DFT results

[HSE06 on r²SCAN geometries] amorphous 3:1:1 indium-gallium-zinc oxide, In atom (with a share of the trapped electrons; neighbours O at 2.16, 2.17, 2.23 and 2.28 Å; nearest metal In at 2.88 Å; 1.66 Å from the defect) at an O vacancy (charge 0; the missing O was bonded to 3 In; nearest metals In at 1.7 Å, In at 1.8 Å, In at 2.2 Å, In at 3.2 Å and Ga at 3.6 Å) (remark: such values missed their lab check, which had only other elements; a learned potential made the glass): ¹¹⁵In NQCC (C_Q) = 138 MHz, quadrupolar asymmetry = 0.53